Crystal, System, Method, Remark, "log10 of the net rate per site in s⁻¹ at 150 °C, for this reaction in the absence of competing ones", "log10 of the net rate per site in s⁻¹ at 250 °C, for this reaction in the absence of competing ones", "log10 of the net rate per site in s⁻¹ at 350 °C, for this reaction in the absence of competing ones"
bare W(110), "reaction Hf(NMe2)4 → Hf(NMe2)3* + NMe2* (Hf(NMe2)4 = tetrakis(dimethylamido)hafnium) at a full inhibitor layer of 1,3-dimethylimidazol-2-ylidene (bound by IMe → C5H7N2* + ½ H2; 3.4 per nm²), 1.48 nm² cell, gas at 10 Pa", transition-state theory on rev-vdW-DF2//r2SCAN+rVV10, "not checked against measurements; the product can fall back, so it assumes a further step that takes 1 s; with estimated vibrations", -40.6, -36.6, -33.9